1. TiGeWO6 in Cc, #9: r2SCANh static dielectric constant 42.4
2. GaVO4 in P-1, #2: r2SCAN+U static dielectric constant 10.2
3. LiYMgWN4 in Pna21, #33: r²SCAN static dielectric constant 10.9
4. MoB2O6 in C2, #5: HSE06 static dielectric constant 3.2
5. Ba3TiO5 in Amm2, #38: r²SCAN static dielectric constant 62.6
6. MgSi2O5 in Cmme, #67: r²SCAN static dielectric constant 4.1
7. NiTa2O6 in Pbcn: r2SCAN, with HSE06's ε∞ static dielectric constant 38.9; vs experimental value: NiTa2O6 (P42/mnm): static permittivity = 25 (ceramic, at microwave frequency)
8. K3TaSeS3 in R3c, #161: r2SCAN+rVV10 static dielectric constant 6.6
9. CuBe3GaO5 in R3m, #160: r²SCAN static dielectric constant 8.9
10. wurtzite ZnO in P63mc: r²SCAN static dielectric constant 9.1; vs experimental value: static permittivity = 9 (300 K, bulk)
11. CuTiNbO5 in P21: HSE06 static dielectric constant 19.4
12. ZnTiMoO6 in P21212: r2SCANh static dielectric constant 24.3
13. CaFe3Ti4O12 in R3, #146: r2SCAN+U, with HSE06's ε∞ static dielectric constant 135.3
14. Sc4TaNb3O16 in Pmm2, #25: PBEsol static dielectric constant 74.0
15. Zn2IBr5 in C2: r2SCANh static dielectric constant 5.8
16. NiTiO3 in R3c, #161: r2SCAN, with HSE06's ε∞ static dielectric constant 22.3; vs experimental value: NiTiO3 (R-3): static permittivity = 18 (ceramic)
17. Nd2Zr3O9 in P-1, #2: r²SCAN static dielectric constant 25.6
18. Sr2Eu(PO4)2 in R-3m: r2SCAN+rVV10, with HSE06's ε∞ static dielectric constant 26.9
19. Sr2MgAs2 in Cmc21, #36: HSEsol static dielectric constant 13.8
20. TiSn3O8 in Cmmm: r²SCAN static dielectric constant 19.6
21. TaVO5 in P4/n, #85: r2SCAN+U static dielectric constant 22.7
22. BaYHfN3 in C2/c, #15: HSEsol static dielectric constant 29.4
23. Ba8Hf3Zr5O24 in R-3m: r²SCAN static dielectric constant 46.7
24. zinc-blende BP in F-43m, #216: HSE06 static dielectric constant 8.4; vs experimental value: static permittivity = 11 (cubic, 298 K)